crystal	symmetry	observed	theory	result
orthorhombic GaP3N6	#43	-	DFT (r2SCAN)	density 3.77 g/cm3; decomposition energy (negative if stable) -3 meV/atom; cohesive energy (E_coh) 4.65 eV atom⁻¹
monoclinic In2Te3Se2	#8	-	r2SCAN+rVV10	density 5.78 g/cm3; decomposition energy (negative if stable) 35 meV/atom; cohesive energy (E_coh) 2.99 eV atom⁻¹
Al4As2S3	Cmc21	-	r2SCAN+rVV10	density 2.89 g/cm3; decomposition energy (negative if stable) 32 meV/atom; cohesive energy (E_coh) 4.31 eV atom⁻¹
cubic Ba4Zn4Sn19	#217	-	r2SCAN+rVV10	density 6.21 g/cm3; decomposition energy (negative if stable) -3 meV/atom; cohesive energy (E_coh) 3.36 eV atom⁻¹
rhombohedral ZrSnO3	#160	-	DFT (r2SCAN)	density 5.83 g/cm3; decomposition energy (negative if stable) 149 meV/atom; cohesive energy (E_coh) 6.15 eV atom⁻¹
trigonal Na5Al(PO4)2F2	#147	-	DFT (r2SCAN)	density 2.97 g/cm3; decomposition energy (negative if stable) -27 meV/atom; cohesive energy (E_coh) 4.95 eV atom⁻¹
monoclinic ZnBe4O5	#4	-	DFT (r2SCAN)	density 3.93 g/cm3; decomposition energy (negative if stable) 36 meV/atom; cohesive energy (E_coh) 5.76 eV atom⁻¹
vanadium dioxide(M1)	#14	density 4.65 g/cm³ (specific gravity)	r2SCAN+U	density 4.64 g/cm3; decomposition energy (negative if stable) 9 meV/atom
α'-strontium orthosilicate	#62	density 4.506 g/cm³ (orthorhombic)	DFT (r2SCAN)	density 4.56 g/cm3; decomposition energy (negative if stable) 6 meV/atom; cohesive energy (E_coh) 6.09 eV atom⁻¹
rhombohedral MgBe4Se4S	#160	-	r2SCAN+rVV10	density 3.74 g/cm3; decomposition energy (negative if stable) 52 meV/atom; cohesive energy (E_coh) 4.18 eV atom⁻¹
hexagonal Nb5SeS4	#187	-	DFT (PBEsol)	density 7.16 g/cm3; decomposition energy (negative if stable) 62 meV/atom; DOS at the Fermi level 0.67 per eV per atom
Hf2AuC	P63/mmc	-	DFT (r2SCAN)	density 14.35 g/cm3; decomposition energy (negative if stable) 66 meV/atom; cohesive energy (E_coh) 6.72 eV atom⁻¹; DOS at the Fermi level 0.74 per eV per atom
cubic Cd3Ge3Mo2O12	#230	-	r2SCAN+U	density 6.39 g/cm3; decomposition energy (negative if stable) -32 meV/atom
rhombohedral Na15Sc2Se3	#166	-	DFT (r2SCAN)	density 1.65 g/cm3; decomposition energy (negative if stable) 35 meV/atom; cohesive energy (E_coh) 2.13 eV atom⁻¹; DOS at the Fermi level 0.44 per eV per atom
Pt2Ga2Al	P-3m1	-	DFT (r2SCAN)	density 11.44 g/cm3; decomposition energy (negative if stable) 29 meV/atom; cohesive energy (E_coh) 4.92 eV atom⁻¹; DOS at the Fermi level 0.18 per eV per atom
monoclinic LiAlW2Si3N8	#8	-	DFT (r2SCAN)	density 6.32 g/cm3; decomposition energy (negative if stable) 36 meV/atom; cohesive energy (E_coh) 6.03 eV atom⁻¹